First-principles data

With r²SCAN, we obtain for Ni2HfSi2 (space group I4/mmm) (at 15 GPa) (remark: without LO-TO splitting) a highest zone-center phonon of 580 cm⁻¹.